With r²SCAN, we obtain for RhPtZn6 intermetallic in Pmm2 an imaginary part of the interband dielectric function at 3 eV of 11 and an imaginary part of the interband dielectric function at 5 eV of 7.9.
With r²SCAN, we obtain for the europium beryllium phosphide EuBe2P2 in P-3m1 an imaginary part of the interband dielectric function at 3 eV of 5.9 and an imaginary part of the interband dielectric function at 5 eV of 10.
Calculations on Rh2HfIn intermetallic in I4/mmm with r²SCAN yield an imaginary part of the interband dielectric function at 3 eV of 14 and an imaginary part of the interband dielectric function at 5 eV of 12.
With r²SCAN+rVV10, we obtain for AsP in P3m1 an imaginary part of the interband dielectric function at 0.5 eV of 0.00, an imaginary part of the interband dielectric function at 0.75 eV of 0.00, an imaginary part of the interband dielectric function at 1 eV of 0.00, an imaginary part of the interband dielectric function at 1.25 eV of 0.00, an imaginary part of the interband dielectric function at 1.5 eV of 0.01 and an imaginary part of the interband dielectric function at 2 eV of 3.3.
Calculations on the bismuth nickel selenide BiNiSe in P3m1 with r²SCAN+rVV10 yield an imaginary part of the interband dielectric function at 0.5 eV of 31, an imaginary part of the interband dielectric function at 0.75 eV of 29, an imaginary part of the interband dielectric function at 1 eV of 33, an imaginary part of the interband dielectric function at 1.25 eV of 28, an imaginary part of the interband dielectric function at 1.5 eV of 22 and an imaginary part of the interband dielectric function at 2 eV of 24.
Calculations on the zirconium nickel germanide Zr2Ni2Ge in P4/mbm with r²SCAN yield an imaginary part of the interband dielectric function at 0.5 eV of 40, an imaginary part of the interband dielectric function at 0.75 eV of 35, an imaginary part of the interband dielectric function at 1 eV of 43, an imaginary part of the interband dielectric function at 1.25 eV of 40, an imaginary part of the interband dielectric function at 1.5 eV of 28 and an imaginary part of the interband dielectric function at 2 eV of 22.
Calculations on the samarium indium nitride Sm3InN in Pm-3m with r²SCAN yield an imaginary part of the interband dielectric function at 3 eV of 11 and an imaginary part of the interband dielectric function at 5 eV of 7.9.
With r²SCAN, we obtain for Co2Fe4GeSi in P-4m2 an imaginary part of the interband dielectric function at 3 eV of 14 and an imaginary part of the interband dielectric function at 5 eV of 6.5.
With r²SCAN, we obtain for the dysprosium cobalt germanide DyCo2Ge2 in I4/mmm an imaginary part of the interband dielectric function at 3 eV of 11 and an imaginary part of the interband dielectric function at 5 eV of 9.1.
With r²SCAN, we obtain for La2PdCu3 intermetallic in Fmmm an imaginary part of the interband dielectric function at 3 eV of 11 and an imaginary part of the interband dielectric function at 5 eV of 5.5.
Calculations on the magnesium iridium aluminum boride Mg2Ir5AlB2 in P4/mbm with r²SCAN yield an imaginary part of the interband dielectric function at 0.5 eV of 39, an imaginary part of the interband dielectric function at 0.75 eV of 46, an imaginary part of the interband dielectric function at 1 eV of 22, an imaginary part of the interband dielectric function at 1.25 eV of 12, an imaginary part of the interband dielectric function at 1.5 eV of 10 and an imaginary part of the interband dielectric function at 2 eV of 14.
Calculations on HfCuSn2 in P4/nmm with r²SCAN yield an imaginary part of the interband dielectric function at 0.5 eV of 50, an imaginary part of the interband dielectric function at 0.75 eV of 32, an imaginary part of the interband dielectric function at 1 eV of 28, an imaginary part of the interband dielectric function at 1.25 eV of 24, an imaginary part of the interband dielectric function at 1.5 eV of 24 and an imaginary part of the interband dielectric function at 2 eV of 25.
Calculations on Sr2AgAu4Al3 intermetallic in P-4m2 with r²SCAN yield an imaginary part of the interband dielectric function at 3 eV of 4.4 and an imaginary part of the interband dielectric function at 5 eV of 5.2.
With r²SCAN, we obtain for Sc5P3 in P63/mcm an imaginary part of the interband dielectric function at 0.5 eV of 42, an imaginary part of the interband dielectric function at 0.75 eV of 34, an imaginary part of the interband dielectric function at 1 eV of 24, an imaginary part of the interband dielectric function at 1.25 eV of 17, an imaginary part of the interband dielectric function at 1.5 eV of 16 and an imaginary part of the interband dielectric function at 2 eV of 10.
With r²SCAN, we obtain for LaMgIn3 intermetallic in I-4m2 an imaginary part of the interband dielectric function at 3 eV of 17 and an imaginary part of the interband dielectric function at 5 eV of 5.1.
Calculations on W2Y2Ge2C in C2/m with r²SCAN yield an imaginary part of the interband dielectric function at 3 eV of 14 and an imaginary part of the interband dielectric function at 5 eV of 10.
With r²SCAN, we obtain for ScCuZn intermetallic in Amm2 an imaginary part of the interband dielectric function at 0.5 eV of 89, an imaginary part of the interband dielectric function at 0.75 eV of 60, an imaginary part of the interband dielectric function at 1 eV of 42, an imaginary part of the interband dielectric function at 1.25 eV of 30, an imaginary part of the interband dielectric function at 1.5 eV of 24 and an imaginary part of the interband dielectric function at 2 eV of 13.
Calculations on LaIrIn intermetallic in Pnma with r²SCAN yield an imaginary part of the interband dielectric function at 3 eV of 16 and an imaginary part of the interband dielectric function at 5 eV of 8.5.
Calculations on TiZrCS in P-6m2 with r²SCAN yield an imaginary part of the interband dielectric function at 3 eV of 9.9 and an imaginary part of the interband dielectric function at 5 eV of 12.
With r²SCAN, we obtain for Sr5Cu3 intermetallic in I4/mcm an imaginary part of the interband dielectric function at 0.5 eV of 68, an imaginary part of the interband dielectric function at 0.75 eV of 51, an imaginary part of the interband dielectric function at 1 eV of 37, an imaginary part of the interband dielectric function at 1.25 eV of 21, an imaginary part of the interband dielectric function at 1.5 eV of 15 and an imaginary part of the interband dielectric function at 2 eV of 7.9.
Calculations on D019 Fe3Ga in P63/mmc with r²SCAN yield an imaginary part of the interband dielectric function at 0.5 eV of 54, an imaginary part of the interband dielectric function at 0.75 eV of 35, an imaginary part of the interband dielectric function at 1 eV of 32, an imaginary part of the interband dielectric function at 1.25 eV of 26, an imaginary part of the interband dielectric function at 1.5 eV of 31 and an imaginary part of the interband dielectric function at 2 eV of 23.
With r²SCAN, we obtain for HfPdAg intermetallic in P4/nmm an imaginary part of the interband dielectric function at 3 eV of 14 and an imaginary part of the interband dielectric function at 5 eV of 13.
Calculations on the strontium nickel silicide Sr2NiSi2 in C2/m with r²SCAN yield an imaginary part of the interband dielectric function at 0.5 eV of 33, an imaginary part of the interband dielectric function at 0.75 eV of 17, an imaginary part of the interband dielectric function at 1 eV of 13, an imaginary part of the interband dielectric function at 1.25 eV of 11, an imaginary part of the interband dielectric function at 1.5 eV of 11 and an imaginary part of the interband dielectric function at 2 eV of 10.
Calculations on Zr4Ni2Ga5 in P2/m with r²SCAN yield an imaginary part of the interband dielectric function at 3 eV of 18 and an imaginary part of the interband dielectric function at 5 eV of 10.